First-principles data

When Ge2Si3C5 (P3m1) (+3% biaxial strain in the (0001) plane) is calculated with PBE, the (0001) out-of-plane strain is -0.573 %. We ran PBE on Fe9PtNi2 (P4/mmm) (at 10 GPa) and found that its net spin moment is 1.59 Bohr magnetons per atom.